First-principles data

* intermediate of the gas-phase reaction WCl5 + Si(NH2)4 → W(NHSi(NH2)3)Cl4 + HCl, doublet, whose only reacting bonds are the old H-N and the new W-N; second reactant: a molecular model of an amino group; surface modeled: silicon nitride: ωB97X-V W-Cl distance (bond that the reaction breaks) 3.97 Å, W-Cl Mayer bond order (bond that the reaction breaks) 0.06, H-N distance (bond that the reaction breaks) 1.05 Å, H-N Mayer bond order (bond that the reaction breaks) 0.81, W-N distance (bond that the reaction forms) 2.20 Å, W-N Mayer bond order (bond that the reaction forms) 0.65
* gaseous WCl(OH)⁺, quartet, cation of: chloro(hydroxo)tungsten: ωB97X-D3(BJ) W-Cl distance 2.187 Å, W-O distance 1.795 Å, Cl-W-O angle 156 degrees
* abstraction WO$_2$Cl$_2$(g) + CH$_3$(g) → WO$_2$Cl(g) + CH$_3$Cl(g): ωB97X-D3(BJ) W-Cl distance (reacting bond in the first reactant) 2.25 Å, W-Cl Mayer bond order (reacting bond in the first reactant) 1.09, Hirshfeld charge on the W in the first reactant 0.78 e
* TS for the homogeneous vapor-phase exchange of ligands that converts WCl$_6$ and AlI$_3$ into WCl$_5$I and AlClI$_2$, S = 0 pathway: ωB97X-D3(BJ) W-Cl distance (breaking bond) 2.55 Å, W-Cl Mayer bond order (breaking bond) 0.58, Al-I distance (breaking bond) 2.48 Å, Al-I Mayer bond order (breaking bond) 0.99, W-I distance (forming bond) 3.73 Å, W-I Mayer bond order (forming bond) 0.29
* gaseous WCl4, name: tungsten tetrachloride: ωB97X-D3(BJ) W-Cl distance (center to ligand) 2.244 Å, smallest Cl-W-Cl angle 109 degrees, largest Cl-W-Cl angle 110 degrees
* gas-phase reaction WCl5 + Si(NH2)(OSiH3)3 → W(NH2)Cl4 + SiCl(OSiH3)3, second reactant: a molecular model of an amino group on oxide; surface modeled: silicon oxynitride: ωB97X-D3(BJ) W-Cl distance (reacting bond in the first reactant) 2.30 Å, W-Cl Mayer bond order (reacting bond in the first reactant) 1.10, Hirshfeld charge on the W in the first reactant 0.51 e, Si-N distance (reacting bond in the second reactant) 1.70 Å, Si-N Mayer bond order (reacting bond in the second reactant) 1.31, Hirshfeld charge on the Si at the reaction site in the second reactant 0.58 e
* gas-phase ligand exchange between WCl$_5$ and SiH$_2$I$_2$ to form WCl$_4$I and SiH$_2$ClI: ωB97X-D3(BJ) W-Cl distance (reacting bond in the first reactant) 2.30 Å, W-Cl Mayer bond order (reacting bond in the first reactant) 1.10, Hirshfeld charge on the W in the first reactant 0.51 e, Si-I distance (reacting bond in the second reactant) 2.41 Å, Si-I Mayer bond order (reacting bond in the second reactant) 1.18, Hirshfeld charge on the Si in the second reactant 0.24 e
* gas-phase ligand exchange between WCl$_5$ and SiH$_2$Cl$_2$ to form WHCl$_4$ and SiHCl$_3$: ωB97X-D3(BJ) W-Cl distance (reacting bond in the first reactant) 2.30 Å, W-Cl Mayer bond order (reacting bond in the first reactant) 1.10, Hirshfeld charge on the W in the first reactant 0.51 e, Si-H distance (reacting bond in the second reactant) 1.47 Å, Si-H Mayer bond order (reacting bond in the second reactant) 0.94, Hirshfeld charge on the Si in the second reactant 0.35 e
* gaseous WCl5(NCO), name: pentachloro(isocyanato)tungsten: ωB97X-D3(BJ) W-Cl distance (center to ligand) 2.279 Å, W-N distance 1.923 Å, smallest Cl-W-Cl angle 90 degrees, largest Cl-W-Cl angle 180 degrees, smallest Cl-W-N angle 90 degrees, largest Cl-W-N angle 180 degrees
* gaseous WClBr, name: bromochlorotungsten: ωB97X-D3(BJ) (remark: a ground state's spin is unsure) W-Cl distance 2.268 Å, W-Br distance 2.408 Å, Br-W-Cl angle 140 degrees
* prereaction complex for the ligand exchange WCl$_5$(g) + Zn(C$_2$H$_5$)$_2$(g) → W(C$_2$H$_5$)Cl$_4$(g) + Zn(C$_2$H$_5$)Cl(g), spin multiplicity 2: ωB97X-D3(BJ) W-Cl distance (bond that the reaction breaks) 2.31 Å, W-Cl Mayer bond order (bond that the reaction breaks) 1.02, Zn-C distance (bond that the reaction breaks) 1.97 Å, Zn-C Mayer bond order (bond that the reaction breaks) 0.96, W-C distance (bond that the reaction forms) 3.95 Å, W-C Mayer bond order (bond that the reaction forms) 0.02
* gaseous WCl2Br⁺, triplet, cation of: bromodichlorotungsten: ωB97X-D3(BJ) (remark: a ground state's spin is unsure) W-Cl distance (center to ligand) 2.169 Å, W-Br distance 2.323 Å, Br-W-Cl angle 114 degrees, Cl-W-Cl angle 131 degrees
* gas-phase TS for WCl$_5$ + SiH(OSiH$_3$)$_3$ → W(Si(OSiH$_3$)$_3$)Cl$_4$ + HCl, doublet path; second reactant: a molecular model of a hydride; surface modeled: silica: ωB97X-D3(BJ) (remark: another of the model's groups binds in the highest saddle, which may lie too low) W-Cl distance (breaking bond) 2.82 Å, W-Cl Mayer bond order (breaking bond) 0.39, H-Si distance (breaking bond) 2.05 Å, H-Si Mayer bond order (breaking bond) 0.13, W-Si distance (forming bond) 2.58 Å, W-Si Mayer bond order (forming bond) 0.77
* gaseous WCl3Br⁺, doublet, cation of: bromotrichlorotungsten: ωB97X-D3(BJ) W-Cl distance (center to ligand) 2.177 Å, W-Br distance 2.312 Å, smallest Br-W-Cl angle 107 degrees, largest Br-W-Cl angle 113 degrees, smallest Cl-W-Cl angle 107 degrees, largest Cl-W-Cl angle 116 degrees
* the transition state of the gas-phase protolysis WO2Cl2 + N2H4 → WO2(NH2NH)Cl + HCl, singlet path: ωB97X-D3(BJ) W-Cl distance (breaking bond) 2.98 Å, W-Cl Mayer bond order (breaking bond) 0.24, H-N distance (breaking bond) 1.43 Å, H-N Mayer bond order (breaking bond) 0.26, W-N distance (forming bond) 2.06 Å, W-N Mayer bond order (forming bond) 1.08
* gas-phase formation of WClF$_5$ and HF from WF$_6$ and HCl by protonolysis: ωB97X-D3(BJ) W-Cl distance (new bond in the first product) 2.26 Å, W-Cl Mayer bond order (new bond in the first product) 1.21, Hirshfeld charge on the W in the first product 0.91 e, H-F distance (new bond in the second product) 0.93 Å, H-F Mayer bond order (new bond in the second product) 0.97
* the gas-phase protolysis WOCl4 + H2O2 → WO(OOH)Cl3 + HCl: ωB97X-D3(BJ) W-Cl distance (reacting bond in the first reactant) 2.28 Å, W-Cl Mayer bond order (reacting bond in the first reactant) 1.10, Hirshfeld charge on the W in the first reactant 0.69 e, H-O distance (reacting bond in the second reactant) 0.97 Å, H-O Mayer bond order (reacting bond in the second reactant) 0.98
* gas-phase reaction WCl5 + cyclo[OSiH2OSiH2] → W(OSiH2OSiH2Cl)Cl4, second reactant: a molecular model of a siloxane ring of two Si; surface modeled: silica: ωB97X-D3(BJ) W-Cl distance (reacting bond in the first reactant) 2.30 Å, W-Cl Mayer bond order (reacting bond in the first reactant) 1.10, Hirshfeld charge on the W in the first reactant 0.51 e, Si-O distance (reacting bond in the second reactant) 1.68 Å, Si-O Mayer bond order (reacting bond in the second reactant) 1.06, Hirshfeld charge on the Si at the reaction site in the second reactant 0.5 e
* intermediate formed when WOCl$_4$ undergoes gas-phase ligand exchange with BH$_3$ to yield WH(O)Cl$_3$ and BH$_2$Cl, singlet, with both the reactant and the product bonds: ωB97X-D3(BJ) W-Cl distance (bond that the reaction breaks) 2.62 Å, W-Cl Mayer bond order (bond that the reaction breaks) 0.40, B-H distance (bond that the reaction breaks) 1.35 Å, B-H Mayer bond order (bond that the reaction breaks) 0.44, W-H distance (bond that the reaction forms) 1.85 Å, W-H Mayer bond order (bond that the reaction forms) 0.47
* precursor complex for the gas-phase WOCl$_4$ + SiCl$_2$ → WO(SiCl$_3$)Cl$_3$ insertion, total electron spin 0: ωB97X-D3(BJ) W-Cl distance (bond that the reaction breaks) 2.43 Å, W-Cl Mayer bond order (bond that the reaction breaks) 0.68, W-Si distance (bond that the reaction forms) 3.56 Å, W-Si Mayer bond order (bond that the reaction forms) 0.00, Si-Cl distance (bond that the reaction forms) 2.45 Å, Si-Cl Mayer bond order (bond that the reaction forms) 0.51
* gas-phase formation of WO$_2$ClI and HCl from WO$_2$Cl$_2$ and HI by protonolysis: ωB97X-D3(BJ) W-Cl distance (reacting bond in the first reactant) 2.25 Å, W-Cl Mayer bond order (reacting bond in the first reactant) 1.09, Hirshfeld charge on the W in the first reactant 0.78 e, H-I distance (reacting bond in the second reactant) 1.61 Å, H-I Mayer bond order (reacting bond in the second reactant) 0.99
* the gas-phase ligand exchange WF6 + TiCl4 → WClF5 + TiCl3F: ωB97X-D3(BJ) W-Cl distance (new bond in the first product) 2.26 Å, W-Cl Mayer bond order (new bond in the first product) 1.21, Hirshfeld charge on the W in the first product 0.91 e, Ti-F distance (new bond in the second product) 1.73 Å, Ti-F Mayer bond order (new bond in the second product) 1.03, Hirshfeld charge on the Ti in the second product 0.52 e
* gas-phase reaction WCl5 + cyclo[NHSiH2NHSiH2] → W(NHSiH2NHSiH2Cl)Cl4, second reactant: a molecular model of a silazane ring of two Si; surface modeled: silicon nitride: ωB97X-D3(BJ) W-Cl distance (reacting bond in the first reactant) 2.30 Å, W-Cl Mayer bond order (reacting bond in the first reactant) 1.10, Hirshfeld charge on the W in the first reactant 0.51 e
* the transition state of the gas-phase protolysis WO2Cl2 + HI → WO2ClI + HCl, singlet path: ωB97X-D3(BJ) W-Cl distance (breaking bond) 2.49 Å, W-Cl Mayer bond order (breaking bond) 0.63, H-I distance (breaking bond) 1.77 Å, H-I Mayer bond order (breaking bond) 0.63, W-I distance (forming bond) 2.83 Å, W-I Mayer bond order (forming bond) 0.57